hexagonal KCaCO$_{3}$F in P$\bar{6}$m2, lattice parameters set to KSrCO$_{3}$F values by GGA-PBE => lowest ω$_{opt}$(Γ) (< 0 if imaginary) -95.01 cm^-1, average high-frequency dielectric constant 2.299, n$_{∞}$ (orientational average) 1.516, signed birefringence (n$_{ε}$ − n$_{ω}$) -0.131
RuOCl$_{2}$, nanosheet, +2% equibiaxial in-plane strain by GGA-PBE => lowest ω$_{opt}$(Γ) (< 0 if imaginary) 129.0 cm^-1
iron(II) selenide (FeSe), nanosheet by PET-OMat-S (machine-learned potential) => lowest ω$_{opt}$(Γ) (< 0 if imaginary) 129.8 cm^-1
BeZnO2 in P3m1, -0.5% uniaxial strain along [1-100] by GGA-PBE => lowest ω$_{opt}$(Γ) (< 0 if imaginary) 178.6 cm^-1, average high-frequency dielectric constant 3.853
trigonal TiNiAl in P3m1 by MACE-MPA-0 (machine-learned potential) => lowest ω$_{opt}$(Γ) (< 0 if imaginary) 81.52 cm^-1
PtSSe, nanosheet by PET-OMAD-S (machine-learned potential) => lowest ω$_{opt}$(Γ) (< 0 if imaginary) 209.5 cm^-1
rhombohedral Al$_{2}$AsSb in R3m, uniaxial strain ∥ [11$\bar{2}$0]: +2%, transverse dimensions constant by r²SCAN => lowest ω$_{opt}$(Γ) (< 0 if imaginary) 65.03 cm^-1
hexagonal WSSe in P$\bar{6}$m2, biaxial ε$_{∥}$ = -1.6%, (0001) plane by PET-MAD-S 1.6+D3(BJ) (machine-learned potential) => lowest ω$_{opt}$(Γ) (< 0 if imaginary) 14.68 cm^-1